DFT results

r2SCAN+rVV10 predicts that polar orthorhombic (Pca21) HfO2 with Mg on 3.12% of the cation sites, compensating vacancies on 1.56% of the O sites and uncompensated vacancies on 3.12% of the O sites (stress-free, one quasi-random Hf31MgO61 cell) has an effective coordination number (ECN) of Mg of 5.6, an average bond distance of Mg to its bonded neighbors of 2.105 Å, an effective coordination number (ECN) of Hf of 6.5, an average bond distance of Hf to its bonded neighbors of 2.124 Å, an effective coordination number (ECN) of O of 3.4 and an average bond distance of O to its bonded neighbors of 2.124 Å.

RPBE on r2SCAN geometries predicts that an extra Mo atom in amorphous W2N (relaxed from the largest voids, mean over sites) (remark: the same calculation in r2SCAN missed its lab check; a learned potential made the glass; some hops end in hardly any well; single hops understate the barrier to diffusion) has an energy barrier of the most facile single hop of 1.07 eV.

ωB97X-D3(BJ) gives the gas-phase formation of RuH3F2 and SiH3F from RuH2F3 and SiH4 via ligand exchange (remark: a species has a lower, rearranged form; a species is a high-lying doublet, not what would really form) a ΔSr(T = 298 K, P = 1 bar) of 18.4 J/(mol K) and a ZPE contribution to the enthalpy of reaction of -1.0 kJ mol⁻¹.

harmonic transition-state theory on rev-vdW-DF2 gives the surface reaction SiHF3* → SiHF2* + F* over ZrSi2(021), Si-terminated, axes c < a < b (remark: this method missed its lab check on barriers; DFT didn't follow the whole path) a log10(kf/s⁻¹) at 200 °C of 6.9, a log10(kf/s⁻¹) at 300 °C of 7.6, a log10(kf/s⁻¹) at 400 °C of 8.1, a lg(k_rev/s⁻¹) at 300 °C, site-normalised, unit coverages of 2.4 and a log₁₀ of the surface reaction probability per collision from the gas phase at 300 °C of -6.0.

HSE06 gives a 3H-decorated Si vacancy near the Si4O5N2/Si(001) interface (3.4 Å deep in Si, measured from interface 1) (remark: one site in one model) a M_tot (spin) for charge state 0 of 1 μB and a Hirshfeld spin population of the most spin-polarized atom, Si, charge state 0 of 0.52 μB.

RPBE//r2SCAN+rVV10 gives the previously adsorbate-free (110) face of rutile-structure GeO2 loaded with 0.9 HBr per square nanometer (surface area of 1.07 nm² per cell) (remark: sensitive to the slab's thickness) an E_vac(modified) − E_vac(unmodified), each relative to the potential deep in the slab of -0.11 eV.

ωB97M-V/C-PCM//B3LYP-D4 predicts that the aqueous oxidation of the Si-H bond of Si-H at a corner of a ten-atom cage cut from silicon and capped with H, as on a (111) face (a cluster model of silicon) by ClO⁻ (3 further explicit waters, etchant at 1 mol/L, multistep oxidation) (remark: this method missed its lab check; only the oxidant's O transfer was searched, and its Cl transfer may be much faster) has an effective activation Gibbs energy at 25 °C (maximum rise above the lowest preceding minimum, reactants included) of 93.2 kJ mol⁻¹ and a per-bond log10 TST rate (rate in s⁻¹) for 1 M etchant at T = 25 °C of -3.5.

HSE06-D3(BJ)//r2SCAN+rVV10 predicts that the reaction O-H* + SiMe(NMe2)3 → O-SiMe(NMe2)2* + HNMe2 (first ligand exchange) on hydroxylated Al2O3(0001) of the α phase, with 15.3 bridging OH groups per nm² (in-plane supercell area of 1.37 nm²) has a vacuum-referenced LUMO level of the slab after the step and desorption of any gaseous product of -0.72 eV.

HSE06 on r2SCAN geometries predicts that an O atom (bonded to 3 Ga; 3.05 Å from the defect) at an O vacancy with one H 2.0 Å away (charge -1; as H on metal; the missing O was bonded to 2 Ga and 2 Zn; the metals nearest to the vacant site are Ga at 1.5 Å, Zn at 1.6 Å, Ga at 2.0 Å, Zn at 2.7 Å and Zn at 2.8 Å) in amorphous Ga-Zn oxide (Ga:Zn = 2:1) (remark: such values missed their lab check; a learned potential made the glass; metals trap two of the electrons) has an oxygen-17 quadrupolar coupling C_Q of 6.04 MHz.

harmonic transition-state theory on r2SCAN+rVV10//rev-vdW-DF2 predicts that the reaction Ir(Cp)* → Ir(cyclo[CCHCHCHCH])* + H* on Ir(100) (remark: the same calculation in rev-vdW-DF2 missed its lab check on barriers; an adsorbate's ring lies on the surface, and has nearly left its metal) has a lg(k_rev/s⁻¹) at 300 °C, site-normalised, unit coverages of 2.3.

r2SCAN+rVV10 gives ZrO2:Eu (Pca2₁, 6.25% cation-site substitution, 1.56% of O sites vacant for charge balance) (at zero stress, one Zr30Eu2O63 SQS realization, spatially uniform switching, roles of polar and spacer layers exchanged) (remark: this method missed its lab check; real films switch at far lower fields) an intrinsic coercive field from the maximum slope of the switching path, forward of 4.8 MV/cm and an Ec,int from the path's maximum slope, backward direction of 4.9 MV/cm.

r2SCAN + one-dimensional multiphonon theory with HSE06 coupling gives C on Ge's site next to P on Ge's site in diamond-cubic Ge (space group Fd-3m) (net spin 0 μB at charge +1 and 1 μB at charge 0) (remark: a lower electronic state was found; the pair isn't bound at some charges; one vibration describes it poorly; other routes probably dominate; such values missed their lab check badly, and real capture can be far faster) a direct NMP hole capture cross section, 300 K, charge state 0 of 1.1e-19 cm².

r2SCAN with half a core hole predicts that an O atom (of a hydroxyl; neighbours Ga at 2.04 Å (which has 5 O), Zn at 2.08 Å (4 O); H at 0.979 Å; 0.98 Å from the defect) at interstitial H (charge +1; as a hydroxyl; nearest metals Ga at 2.4 Å, Zn at 2.5 Å, Zn at 2.6 Å, Zn at 2.8 Å and Ga at 2.9 Å) in non-crystalline Ga-Zn oxide of metal composition Ga:Zn = 1:2 (remark: such values missed their lab check; a learned potential made the glass; includes a lasting rearrangement of the glass) has an O K-edge NEXAFS onset shift referenced to the same atom without the defect of 1.21 eV and a shift of the intensity-weighted mean energy of the O K-edge absorption vs. the same atom with the defect absent of 0.64 eV.

RPBE//rev-vdW-DF2 gives the surface dissociation step H2O* + * → OH* + H* on Al/Ru-terminated RuAl(110) (remark: not checked against measurements) a reaction energy with each species adsorbed separately of -0.63 eV.

r2SCAN on HSE06 geometries predicts that substitutional Zr on the Y site paired with a vacancy on the Y sublattice in C-type yttrium oxide (charge -1, spin 1/2, on the Y site with 6 O at a mean 2.28 Å and the Y site with 6 O at a mean 2.28 Å, about C1 symmetry, nucleus: O with 4 Y at 2.26 to 2.37 Å, 2.76 Å from the atom with the most spin) (remark: this charge is never the stable one) has an eQV_zz/h at the ¹⁷O nucleus of -0.81 MHz and a Voronoi spin population of the atom of 0.063 electrons.

PBEsol with a finer k-mesh on r2SCAN+rVV10 geometries gives a parallel-plate capacitor of wurtzite-type Al0.67Sc0.33N(0001) with both Pt(111) plates grounded (8 cation planes thick, ordered alloy with zigzag chains of the rarer cation, fcc Pt strained to fit the film, single domain, with 1/3 F added for each outermost cation at its top interface, polarized toward the top interface) (remark: not checked against measurements; includes any change in the interface's reconstruction) an energy change from the stoichiometric interface (relative to F2 at 0 K, uncorrected) of -2.63 eV per F added.